Simulation summary

formula, space group, system, functional, remark, net spin moment of the cell [μB], largest spin moment on one atom [μB]
Ga2AlN3, Imm2, "Hg substituting for Ga, 1 in 10", optB88-vdW, -, 0.953, 0.140
ordered Ge0.9Si0.1, "Cm, no. 8", "neutral interstitial hydrogen atom (H(i)), 30 atoms per supercell", PBEsol, doubtful, 0.333, 0.030